Calculated properties

At the r2SCAN+rVV10 level, intermetallic Ba3Ir (space group Cmmm, #65) shows a mean atoms-in-molecules (AIM) basin volume for Ba of 50.0 Å^3 and a mean atoms-in-molecules (AIM) basin volume for Ir of 45.0 Å^3.

According to r2SCAN, Zr3Al2N (space group P4132) has a mean atoms-in-molecules (AIM) basin volume for Zr of 15.7 Å^3, a mean atoms-in-molecules (AIM) basin volume for Al of 20.5 Å^3 and a mean atoms-in-molecules (AIM) basin volume for N of 12.5 Å^3.

At the r2SCAN+rVV10 level, Ba2BiSb2 (space group P4/mbm) shows a mean atoms-in-molecules (AIM) basin volume for Ba of 29.5 Å^3, a mean atoms-in-molecules (AIM) basin volume for Bi of 43.9 Å^3 and a mean atoms-in-molecules (AIM) basin volume for Sb of 39.5 Å^3.

According to r2SCAN+rVV10, K2Yb2BiSb (potassium ytterbium bismuth antimonide) (space group P4mm, #99) has a mean atoms-in-molecules (AIM) basin volume for K of 26.6 Å^3, a mean atoms-in-molecules (AIM) basin volume for Yb of 21.9 Å^3, a mean atoms-in-molecules (AIM) basin volume for Bi of 67.2 Å^3 and a mean atoms-in-molecules (AIM) basin volume for Sb of 65.2 Å^3.